At the PBE0-D3(BJ)//ωB97X-D3(BJ) level, the gas-phase dissociative electron attachment e⁻ + Al(CF3)Cl → Al(CF3) + Cl⁻ (remark: not checked against measurements) shows a thermochemical reaction threshold ΔE(0 K) of 0.02 eV.
According to ωB97M-V//ωB97X-D3(BJ), the gas-phase dissociation Ti(NMe2)2(OH)2 → Ti(NMe2)2(OH) + OH (remark: not checked against measurements) has a bond cleavage energy at 0 K of 4.68 eV.
According to r2SCAN molecular dynamics, the recoil ejection of TiF from the surface of pristine TiN(100) after an uptake of 5.6 F atoms nm⁻² (individual trajectory after a 8.993 eV surface-normal kick toward the vacuum on TiF as a whole, linked to the slab by 5 Ti–N bonds, its Ti located 1.79 Å below the uppermost atom, 0.71 nm² cell at 0 K) has a magnetic moment summed over the atomic spheres of the TiF at 120.88 fs of 1.85 μB.
At the r2SCAN+rVV10 level, a single Hf adatom on free-standing monolayer h-BN containing a B monovacancy with its 3 edge atoms substituted by O (remark: this method missed its lab check) shows a depth of the deepest binding site below the free-atom energy (positive if bound) of 2.09 eV, a transition-state energy relative to the isolated atom, for passage through the sheet of 0.02 eV, an E_f at the lowest-energy site (μ_Hf = bulk Hf) of 4.59 eV, an ETS for penetration vs. bulk Hf of 6.71 eV, a ΔE at the most stable site, relative to an adatom on the defect-free sheet of -1.23 eV and a ΔETS for passing through the sheet (ref. adatom on pristine sheet) of 0.89 eV.
At the RPBE//rev-vdW-DF2 level, CH3CH(CH3)OH(ads) → CH3CH(CH3)O(ads) + H(ads) on Al-terminated γ-TiAl(110) shows a forward barrier Ea,fwd, referenced to the adsorbed reactant of 0.57 eV and a transition-state energy relative to the gas-phase reactant of 0.29 eV.
At the r2SCAN + Landauer transport level, P at the symmetric tilt GB in hcp Ru with boundary plane (11-21) and tilt axis [1-100] (replacing Ru, 4.77 solute atoms per nm²) (remark: this method missed its lab check on pure metals' clean boundaries; the solute changed the boundary's structure; may not be converged) shows a solute-induced increase in specific grain boundary resistance of 0.409 fΩ m², an AR of 0.805 fΩ m², an electron reflection coefficient R (mean) of 55.9 % and a ballistic Landauer conductance per unit area of 0.6937 ×10¹⁵ S/m².
At the r2SCAN+rVV10 level, atomic H on AlN(0001) with a 3:1 mix of OH and H2O on the top-layer Al atoms (surface concentration 1.00E14 cm-2) (remark: not checked against measurements; the program warned about an electronic state; a self-trapped state could be lower; the gap nearly closes, so it's sensitive to the cell and method; the slab has an unscreened polarization field; the surface is metastable, as it has a lower form; a bond of the surface opens) shows an E_ads (negative for stable adsorption) of -0.52 eV and an adsorption energy relative to ½ H2 of 1.81 eV.
According to scalar-relativistic r2SCAN, the Mg–Zn pair (neutral atoms, isolated) (lowest-energy electronic solution found, head-on encounter, energy as ECM) (remark: not checked against measurements) has a minimum internuclear distance at a collision energy of 1 eV of 2.210 angstrom, a minimum internuclear distance at a collision energy of 3 eV of 1.893 angstrom, a minimum internuclear distance at a collision energy of 10 eV of 1.485 angstrom, a minimum internuclear distance at a collision energy of 30 eV of 1.160 angstrom, a minimum internuclear distance at a collision energy of 100 eV of 0.885 angstrom and a minimum internuclear distance at a collision energy of 300 eV of 0.666 angstrom.
At the DD-RSH-CAM level, interstitial Ti in monoclinic ZrO2 (space group P21/c) shows a r_min(Ti–O), charge state q = -2 of 2.03 angstrom.
At the ωB97M-V//ωB97X-D3(BJ) level, the gas-phase dissociative ionization e⁻ + Zn(iBu) → Zn⁺ + iBu + 2 e⁻ (remark: not checked against measurements) shows a thermochemical reaction threshold ΔE(0 K) of 9.94 eV.
At the r2SCAN+rVV10 level, the reaction Hacac → acac* + H* (by O-H scission, opening one of the surface's Si-Si bonds; Hacac = acetylacetone (enol)) on Si(100)-(2×1), with one H on each dimer atom (1.18 nm² cell) (remark: not checked against measurements) shows a reaction energy from the separated reactants to the adsorbed products, with the surface annealed of -0.55 eV.
According to ωB97X-D3(BJ), gaseous HfH4⁺ (doublet, rearranged, cation of: hafnium tetrahydride) has a ZPVE of 0.699 eV, a lowest normal-mode frequency (harmonic) of 261 cm-1 and a highest harmonic frequency of 4022 cm-1.
According to PBE0-D3(BJ)//ωB97X-D3(BJ), the gas-phase dissociative electron attachment e⁻ + Si(iPr)Cl2 → Si(iPr)Cl + Cl⁻ (remark: not checked against measurements) has a thermochemical reaction threshold ΔE(0 K) of 0.07 eV.
According to r2SCAN+rVV10, B4-type AlN with 25% of its cation sites occupied by La, columnar dopant ordering along the c axis (stress-free conditions, Al36La12N48 computational cell, 48 formula units reversing polarization by the lowest-barrier unconstrained path located) has a volume per cation site at the transition state of 25.42 Å^3, a c/a at the transition state of 1.622 and a calculated band gap (at the transition state) of 2.2 eV.
At the r2SCAN+rVV10 level, a hexagonal wurtzite Al0.67Sc0.33N(0001) slab between the N-terminated (111) surfaces of two HfN electrodes shorted together (tFE = 8 cation layers, ordered alloy (minority-cation zigzag chains), B1-HfN strained to match the FE, single domain, abrupt electrode/FE interfaces) (remark: not checked against measurements; an electrode reconstructed) shows an out-of-plane electric field in the film (negative when opposite to the polarization) of -4.8 MV/cm.
At the transition-state theory on rev-vdW-DF2//r2SCAN+rVV10 level, tetrakis(dimethylamido)hafnium adsorbed on a full inhibitor layer of butanethiol (bound by BuSH + OH* → C4H9S* + H2O; 3.3 per nm²), less one molecule per cell, on amorphous HfO2 with 6.7 OH per nm² (1.19 nm² cell, gas at 10 Pa) (remark: not checked against measurements; one patch of a glass that a learned potential made; with estimated vibrations) shows a log10 θeq of the intact molecule at 250 °C, neglecting reactions of -13.2.
At the PBEsol at r2SCAN's lattice level, a defect pair of a K interstitial and a C dopant on an O site (K_i–C_O) in α-quartz SiO2 (space group P3221) (C1-symmetric defect with net charge +2) shows a C–O bond length at the defect of 1.487 angstrom.
According to r2SCAN+rVV10//rev-vdW-DF2, cyclo[C(CF3)CHC(CF3)OSiHO]* → cyclo[C(CF3)CHC(CF3)OSiO]* + H* on Rh(111) (remark: not checked against measurements; the slab's lower magnetic state isn't used) has a ΔE of reaction with adsorbates at infinite separation of 0.20 eV.
According to LAK on r2SCAN geometries, an In atom (bonded to 6 O at 2.09 to 2.22 Å) in amorphous InGaZnO4 (cooled at 3 K/ps) (defect-free, quenched sample 8) (remark: such values missed their lab check, which had only other elements; a learned potential made the glass) has a ¹¹⁵In C_Q of -155 MHz.
At the HSE06 on r2SCAN+rVV10 geometries level, Gd in place of Hf at the head-to-tail 90° domain wall on (011) in polar orthorhombic (Pca21) HfO2 (a twin that exchanges b and c, by the operation (a,c,b), charge -1, defect at (0.5, 0.5, 0) of the non-polar parent's cell, one defect per 74 Å² of wall, wall moving with oxygen staying in its cation tetrahedron) (remark: not checked against measurements; the periodic cell distorts the wall's potential step; the wall slides freely from some places; no true barrier, as the top lies below an end in this method; uncorrected for its images' field, which can attract the wall) shows an activation energy for the domain wall to step through the defect (easier direction) of -0.010 eV and an energy barrier for the DW to step through the point defect, hard direction of motion of 0.142 eV.
According to scalar-relativistic LDA, the Mn–Ru pair (neutral atoms, isolated) (lowest state found, E(AB) − E(A) − E(B)) (remark: not checked against measurements) has a pair potential V(r) at r = 1.2 Å of 29.56 eV, a pair potential V(r) at r = 1.3 Å of 14.39 eV, a pair potential V(r) at r = 1.4 Å of 5.664 eV, a pair potential V(r) at r = 1.5 Å of 0.756 eV, a pair potential V(r) at r = 1.6 Å of -1.785 eV and a pair potential V(r) at r = 1.8 Å of -3.714 eV.
According to HISS + transition-state theory with a kT/h prefactor, an O vacancy near the interface of amorphous Al2O3 on amorphous InGaZn4O7 (0.7 Å into the amorphous Al2O3 from interface 1, total charge +1, reaction: H in the O vacancy → the vacancy + H on a nearby anion) (remark: one path at one site in one model; the products have a lower arrangement; not checked against measurements) has a zero-point-corrected log10 of the reverse reaction rate in s⁻¹ at 125 °C of 3.5 and a zero-point-corrected log10 of the reverse reaction rate in s⁻¹ at 400 °C of 7.6.
At the harmonic transition-state theory on RPBE//rev-vdW-DF2 level, the H-transfer step from adsorbed CHCH(CH)O to the Ir(211) surface, CHCH(CH)O* → CHCH(C)O* + H* shows a log10(kf/s⁻¹) at 200 °C of 7.0, a log10(kf/s⁻¹) at 300 °C of 8.1, a log10(kf/s⁻¹) at 400 °C of 8.9 and a log10(k_rev/s⁻¹) at 300 °C, per site at unit coverages of 5.7.
According to LAK on r2SCAN geometries, an In atom (neighbours O at 2.13, 2.14, 2.15, 2.15, 2.27 and 2.36 Å; nearest metal Zn at 3.08 Å; 6.1 Å from the defect) at an O vacancy holding one H (charge 0; as H on metal; the missing O was bonded to 4 Zn; nearest metals Zn at 1.7 Å, Zn at 1.8 Å, Zn at 2.3 Å, Zn at 3.2 Å and Zn at 3.4 Å) in amorphous In-Zn-O with In:Zn = 1:2 (remark: not checked against measurements; a learned potential made the glass; the isotropic part lacks core polarization; this form is never the stable one in HSE06) has a Fermi contact term for ¹¹⁵In of 25.1 MHz, a weakest principal hyperfine coupling to the indium-115 nucleus of 24.6 MHz, an intermediate-magnitude principal value of the ¹¹⁵In hyperfine tensor of 24.8 MHz and a largest-magnitude eigenvalue of the In-115 hyperfine matrix of 26.0 MHz.
According to binary-encounter-Bethe (BEB) theory on Hartree-Fock orbitals with an ωB97M-V threshold, gaseous CuCl(C2Me2) (name: (2-butyne)chlorocopper) (remark: not checked against measurements; its ionization threshold is unsure; Hartree-Fock's electronic state may differ from DFT's) has a total electron-impact ionization cross section at 70 eV of 14.8 Å², a total electron-impact ionization cross section at 100 eV of 14.8 Å², a total electron-impact ionization cross section at 200 eV of 12.4 Å², a total electron-impact ionization cross section at 500 eV of 7.80 Å² and a total electron-impact ionization cross section at 1000 eV of 4.89 Å².
According to r2SCAN ΔSCF, a Si dopant on a Hf site (SiHf) in ordered Hf0.5Zr0.5O2 (space group Pc) (polar orthorhombic phase, Hf and Zr in alternate (001) planes, charge 0, atom: O with 1 Si at 1.71 Å, 2 Zr at 2.17 to 2.37 Å and 1 Hf at 2.22 Å, 1.7 Å from the defect) (remark: such values missed their lab check) has an oxygen 1s core-electron binding energy minus its value at the same site in the defect-free lattice of 1.65 eV, an O 1s core-level binding energy shift relative to the average over O sites in the perfect crystal of 1.43 eV, an O 1s initial-state CLS vs. the equivalent site in defect-free bulk of 1.14 eV and a core-hole screening component of the oxygen 1s XPS chemical shift vs. the same crystallographic site in the defect-free crystal of 0.51 eV.
At the detailed balance with unit sticking on RPBE//rev-vdW-DF2 level, BHBr2 adsorbed on W(110) (remark: the same calculation in rev-vdW-DF2 missed its lab check on binding energies; some starts fell apart, so it may be short-lived) shows a log10 of the rate constant for desorption in s⁻¹ at 200 °C of -1.4, a log10 of the rate constant for desorption in s⁻¹ at 300 °C of 1.8 and a log10 of the rate constant for desorption in s⁻¹ at 400 °C of 4.0.
According to transition-state theory on optB88-vdW//r2SCAN+rVV10, Mo(CO)6 adsorbed on β-Si3N4(0001) with 6.0 Si-H and 6.0 NH per nm² (1.50 nm² cell) (remark: not checked against measurements) has a log10 of the rate constant for non-dissociative desorption in s⁻¹ at 150 °C of 11.2, a log10 of the rate constant for non-dissociative desorption in s⁻¹ at 250 °C of 12.2 and a log10 of the rate constant for non-dissociative desorption in s⁻¹ at 350 °C of 12.9.
At the ωB97X-D3(BJ) level, gaseous AlF(NH2)⁻ (singlet, anion of: amidofluoroaluminium) shows an Al–F distance of 1.745 angstrom, an Al–N distance of 1.851 angstrom and a bond angle ∠(F–Al–N) of 99 degrees.
At the PBEsol (partly with r2SCAN force constants) + T-matrix and Boltzmann transport level, a Zn dopant on a Si site (ZnSi) in 3C-SiC (space group F-43m) (-2 charge state, 1 × 10²⁰ defects per cm³, excluding phonon scattering by free carriers) (remark: the same calculation in r2SCAN missed its lab check on dopants that give free carriers; the defect's scattering is probably a little low; may not be converged in the phonon mesh) shows a κ_lat at 300 K with boundary scattering (L = 20 nm) of 29.5 W/m·K, a κ_lat at 300 K with boundary scattering (L = 100 nm) of 64.6 W/m·K and a κ_lat at 300 K with boundary scattering (L = 1000 nm) of 109 W/m·K.
According to r2SCAN with HSE06 band edges, substitutional Er in diamond (C) (Δμ_Er = 0 eV, Δμ_C = 0 eV, relative to the elemental phases) (remark: not converged with the cell's size; an unsure finite-size correction; the guest's 4f shell is frozen; not checked against measurements) has a defect formation energy ΔHD,q (q = +2, EF = EV) of 14.44 eV.
According to r2SCAN+rVV10, one H2O molecule in TiO2 in the amorphous state (transition-state structure in one cell's limiting constriction, whose centre lies 1.59 Å from the nearest atom of the undistorted network, shortest contact 1.38 Å from guest H to host O) (remark: a learned potential made the glass; bonds of the glass change; for the intact gas, which may also react with the glass; the gas reacts beyond the saddle; a lower path may be missing) has a QTAIM charge of the molecule of 0.01 e, a length of the molecule's longest bond of 1.025 angstrom, a largest shift in position of a host atom of 0.85 angstrom and a deformation energy of the glass of 2.11 eV.